crystal	space group	system	experiment	theory	remark	result
TaCu2Al	P4/mmm	-	-	DFT-HSE06	-	mean Fermi velocity 7.115 10⁵ m/s; shear modulus (Hill average) 77.60 GPa; Young's modulus (Hill average) 199.3 GPa; elastic constant C11 250.2 GPa; elastic constant C12 104.8 GPa; elastic constant C13 126.1 GPa
hexagonal HfZrN2	P-6m2	P-6m2 starting geometry	-	optB88-vdW	doubtful	mean Fermi velocity 4.584 10⁵ m/s
Ni2CuGa	P4/mmm	on the lattice of Ni2CuSn	-	WC	doubtful	mean Fermi velocity 2.952 10⁵ m/s
cubic AlCo3	Pm-3m	-	-	DFT-PBEsol	-	mean Fermi velocity 1.561 10⁵ m/s
Au2InSn	P4/mmm	-	-	DFT-PBEsol	doubtful	mean Fermi velocity 9.221 10⁵ m/s
TiMoRu2	P4/mmm	+1.6% biaxial strain in the (100) plane, other dimensions held	-	DFT-r2SCAN	-	mean Fermi velocity 4.415 10⁵ m/s; energy relative to the unstrained cell 12.70 meV/atom; mean in-plane stress, positive in tension 9.038 GPa
Ni3Fe	I4/mmm	on the lattice of Ni3Al	unstrained Ni3Fe (phase not stated): ordered moment 2.91 μB (for Fe)	r2SCAN+rVV10	-	mean Fermi velocity 2.811 10⁵ m/s; spin polarisation near the Fermi level -68.50 %; largest spin moment on one atom 3.136 μB
RuIr	P-3m1	-2% biaxial strain in the (0001) plane	-	SCAN	-	mean Fermi velocity 5.763 10⁵ m/s; energy relative to the unstrained cell 27.33 meV/atom; mean in-plane stress, positive in tension -17.30 GPa